Computed values

r2SCAN+D3(BJ) gives Mg<sub>2</sub>AlGa<sub>3</sub>O<sub>8</sub> (R-3m) an average electronic part of the relative permittivity of 3.300, a long-wavelength refractive index n<sub>∞</sub> averaged over polarisation directions of 1.817 and a birefringence n<sub>∥</sub> − n<sub>⊥</sub> relative to the optic axis of -0.027.

AK13 predicts that Mg<sub>3</sub>Al<sub>2</sub>O<sub>6</sub> (R3m) has an average electronic part of the relative permittivity of 2.718, a long-wavelength refractive index n<sub>∞</sub> averaged over polarisation directions of 1.649 and a birefringence n<sub>∥</sub> − n<sub>⊥</sub> relative to the optic axis of -0.030.